{"compound": "Mg3CdTe4", "space_group": "P-43m", "system": "Pt on Cd's site, an ordered alloy, with chemical potentials relative to the elements of 0 eV for Pt and 0 eV for Cd", "method": "r2SCAN+rVV10 with HSE06 band edges", "remark": "not checked against measurements", "defect formation energy ΔH_D,q (q = +2, E_F = E_V) [eV]": 1.95, "defect formation energy ΔH_D,q (q = +1, E_F = E_V) [eV]": 1.86, "defect formation energy ΔH_D,q (q = 0, E_F = E_V) [eV]": 2.57, "defect formation energy ΔH_D,q (q = -1, E_F = E_V) [eV]": 4.25, "defect formation energy ΔH_D,q (q = -2, E_F = E_V) [eV]": 6.60, "energy of defect formation with the Fermi level at the gap centre [eV]": 2.57}
{"compound": "Sn(CH3)Cl3 + Al(CH3)3 → Sn(CH3)2Cl2 + Al(CH3)2Cl (gas-phase ligand exchange)", "method": "ωB97X-D3(BJ)", "molar activation entropy from infinitely separated reactants along the singlet reaction path at 1 bar and 298 K [J/(mol K)]": -197.5, "zero-point energy correction to the activation enthalpy from separated reactants (singlet pathway) [kJ mol⁻¹]": 9.6}
{"compound": "a shorted capacitor of wurtzite ZnO (0001) between CoAl(110) electrodes", "system": "8 cation planes thick, CsCl-type CoAl strained to fit the film, single domain, at the interface that the polarization points toward", "method": "r2SCAN+rVV10", "remark": "not checked against measurements; an interface reacted", "area-normalised count of contacts from film zinc to electrode aluminum [per nm²]": 11.1, "shortest distance from a film zinc atom to an electrode aluminum atom [Å]": 2.56, "mean contact distance between the film's zinc and the electrode's aluminum atoms [Å]": 2.66, "area-normalised count of contacts from film zinc to electrode cobalt [per nm²]": 17.7, "shortest distance from a film zinc atom to an electrode cobalt atom [Å]": 2.64, "mean contact distance between the film's zinc and the electrode's cobalt atoms [Å]": 2.78}
{"compound": "aqueous etch step in which HF2⁻ breaks the Si-O bond of the SiH(CH3)2-OSiH3 cluster (a model for a silylated oxide or low-k layer)", "system": "3 added explicit waters, c(etchant) = 1 mol/L, along the associative path", "method": "LC-ωPBE-D3(BJ)/SMD//B3LYP-D4", "remark": "this method missed its lab check; the change with temperature is unreliable", "log10 k (Eyring, per bond, k in s⁻¹, 80 °C, 1 M etchant)": -0.6}